Simulation summary

Formula, Space group, Case, Theory, Remark, "Change in relaxed work of separation per Cu atom (bulk-to-surface segregation energy, negative if embrittling) [eV]", Relative change in relaxed cleavage energy compared with the pristine crystal [%]
ruthenium (Ru), No. 194, "cleavage along a (0001) plane doped with Cu at Ru sites, 7.9 Cu per nm² or 1 per 2 primitive cells of the plane, neutral cell, cut between atomic planes 2.13 Å apart", r²SCAN+rVV10 on r²SCAN geometries, the same calculation in r2SCAN missed its lab check; r2SCAN probably overstates the clean faces' magnetism, -0.80, -15.5